Computed values

According to MACE-MPA-0 (machine-learned potential), ScInN₂ in R3̄m (-2% (101̄0) biaxial strain) has an elastic strain energy of 10.30 meV atom⁻¹ and an average in-plane stress (tensile positive) of -7.130 GPa.
According to CHGNet 0.3.0 (machine-learned potential), CaCu5-type LaCo₅ (+1% (0001) biaxial strain) has an elastic strain energy of 1.349 meV atom⁻¹ and an average in-plane stress (tensile positive) of 1.331 GPa.
At the DFT-PBEsol level, Al5P4As in I-4 (-2.4% uniaxial strain along [001]) shows an elastic strain energy of 2.951 meV atom⁻¹ and an axial stress under uniaxial loading (tensile positive) of -1.799 GPa.
At the DFT-PBE level, PbCdGeS4 in I-4 (+1.2% biaxial strain in the (001) plane) shows an elastic strain energy of 0.699 meV atom⁻¹ and an average in-plane stress (tensile positive) of 0.322 GPa.
At the DFT (LDA) level, HgCdSTe in R3m (-1.5% (101̄0) biaxial strain) shows an elastic strain energy of 2.486 meV atom⁻¹ and an average in-plane stress (tensile positive) of -0.961 GPa.
According to PET-OMat-S (machine-learned potential), SnGe2Si3N8 in Pm (+1% uniaxial strain along [001]) has an elastic strain energy of 0.818 meV atom⁻¹ and an axial stress under uniaxial loading (tensile positive) of 2.211 GPa.
At the RPBE level, Sc2InN3 in Immm (-2.4% biaxial strain in the (001) plane) shows an elastic strain energy of 17.76 meV atom⁻¹ and an average in-plane stress (tensile positive) of -9.835 GPa.
At the DFT-PBEsol level, InGaSb₂ in P3m1 (biaxially strained by -3% in the (101̄0) plane, cell otherwise fixed) shows an elastic strain energy of 21.79 meV atom⁻¹ and an average in-plane stress (tensile positive) of -3.863 GPa.
According to DFT-r2SCAN, MgZnO₂ in C2/m (+2% uniaxial strain parallel to [010]) has an elastic strain energy of 3.023 meV atom⁻¹ and an axial stress under uniaxial loading (tensile positive) of 5.010 GPa.
At the rigid-ion Morse (force field) level, Zr2GeSiO8 in I-4 (-1.5% biaxial strain in the (110) plane) shows an elastic strain energy of 6.585 meV atom⁻¹ and an average in-plane stress (tensile positive) of -6.917 GPa.
At the PET-OMAD-S (machine-learned potential) level, soda niter (sodium nitrate) (+1.5% (0001) biaxial strain) shows an elastic strain energy of 1.071 meV atom⁻¹ and an average in-plane stress (tensile positive) of 0.893 GPa.
According to DFT-PBEsol, KH₂PO₃S in Cm (biaxially strained by +3% in the (100) plane, cell otherwise fixed) has an elastic strain energy of 3.235 meV atom⁻¹ and an average in-plane stress (tensile positive) of 1.417 GPa.
At the EAM (force field) level, Co₂PtNi₂ in R3m (+3.6% (112̄0) biaxial strain) shows an elastic strain energy of 26.16 meV atom⁻¹ and an average in-plane stress (tensile positive) of 9.565 GPa.
At the CHGNet 0.3.0+D3(BJ) (machine-learned potential) level, La4Ti3O12 in R-3 (-0.75% biaxial strain in the (0001) plane) shows an elastic strain energy of 1.199 meV atom⁻¹ and an average in-plane stress (tensile positive) of -2.084 GPa.
At the DFT-PBE level, CdHgIn₂Al₂O₈ in Pm (biaxially strained by -2.4% in the (001) plane, cell otherwise fixed) shows an elastic strain energy of 15.38 meV atom⁻¹ and an average in-plane stress (tensile positive) of -8.237 GPa.
According to GFN1-xTB (tight binding), GaAlAs₂ in P4̄m2 (biaxially strained by -4.5% in the (001) plane, cell otherwise fixed) has an elastic strain energy of 45.59 meV atom⁻¹ and an average in-plane stress (tensile positive) of -7.988 GPa.
At the rigid-ion Morse (force field) level, ZrTiO4 in Pmma (+0.75% uniaxial strain along [010]) shows an elastic strain energy of 0.832 meV atom⁻¹ and an axial stress under uniaxial loading (tensile positive) of 2.720 GPa.
According to PET-OMAD-S (machine-learned potential), W₂Si₃C₅ in R3m (-1% uniaxial strain parallel to [0001]) has an elastic strain energy of 1.458 meV atom⁻¹ and an axial stress under uniaxial loading (tensile positive) of -4.190 GPa.
According to Vashishta (force field), silicon dioxide in P6₂22 (+2% strain along the [112̄0] axis, no transverse cell relaxation) has an elastic strain energy of 1.408 meV atom⁻¹ and an axial stress under uniaxial loading (tensile positive) of 1.647 GPa.
At the PET-OMat-S (machine-learned potential) level, PdAuSn8 in C222 (+1.5% biaxial strain in the (001) plane) shows an elastic strain energy of 2.690 meV atom⁻¹ and an average in-plane stress (tensile positive) of 1.068 GPa.
According to PET-OMat-S (machine-learned potential), Fe₅Pt₃Ni₂ in P4/mmm (-0.75% uniaxial strain parallel to [100]) has an elastic strain energy of 0.647 meV atom⁻¹ and an axial stress under uniaxial loading (tensile positive) of -2.252 GPa.
According to PET-OMat-S (machine-learned potential), Ti₃TaNb₂C₆ in P2/m (strained +1.5% in shear between [100] and [001]) has an elastic strain energy of 1.468 meV atom⁻¹ and a stress in shear of 2.880 GPa.
At the PET-OMAD-S (machine-learned potential) level, Sn₃GeSi₈ in Cm (+1% uniaxial strain parallel to [010]) shows an elastic strain energy of 0.690 meV atom⁻¹ and an axial stress under uniaxial loading (tensile positive) of 0.942 GPa.
At the PET-OMat-S (machine-learned potential) level, gallium niobate in C2/m (-0.75% (010) biaxial strain) shows an elastic strain energy of 1.224 meV atom⁻¹ and an average in-plane stress (tensile positive) of -2.023 GPa.
At the DFT-PBEsol level, a sheet of GaS (+1.5% uniaxial strain in its plane, at right angles to a shortest lattice vector) shows an elastic strain energy of 1.374 meV atom⁻¹ and a uniaxial stress as force per unit width (positive for tension) of 1.224 N/m.
According to bond-order (force field), Cd3Se2Te in P3m1 (+2.4% shear strain between [1-100] and [11-20]) has an elastic strain energy of 0.981 meV atom⁻¹ and a stress in shear of 0.443 GPa.
According to SevenNet-l3i5 (machine-learned potential), Ba2HfZrO6 in Fm-3m (-1% biaxial strain in the (001) plane) has an elastic strain energy of 3.255 meV atom⁻¹ and an average in-plane stress (tensile positive) of -3.524 GPa.
According to DFT-PBEsol, CuGaSTe in R3m (+2% strain along the [0001] axis, no transverse cell relaxation) has an elastic strain energy of 2.943 meV atom⁻¹ and an axial stress under uniaxial loading (tensile positive) of 2.139 GPa.
According to GFN1-xTB (tight binding), tungsten disulphide in P6₃/mmc (-2.4% (0001) biaxial strain) has an elastic strain energy of 15.46 meV atom⁻¹ and an average in-plane stress (tensile positive) of -6.302 GPa.
At the SevenNet-l3i5+D3(BJ) (machine-learned potential) level, Hf₃S₄Se₂ in P3̄m1 (strained +0.75% in shear between [0001] and [11̄00]) shows an elastic strain energy of 0.060 meV atom⁻¹ and a stress in shear of 0.114 GPa.
According to PET-MAD-S 1.6+D3(BJ) (machine-learned potential), wurtzite indium(III) nitride (biaxially strained by -2.25% in the (101̄0) plane, cell otherwise fixed) has an elastic strain energy of 16.06 meV atom⁻¹ and an average in-plane stress (tensile positive) of -7.828 GPa.
According to DFT-PBE, SrHF in F-43m (-0.75% biaxial strain in the (001) plane) has an elastic strain energy of 0.597 meV atom⁻¹ and an average in-plane stress (tensile positive) of -0.766 GPa.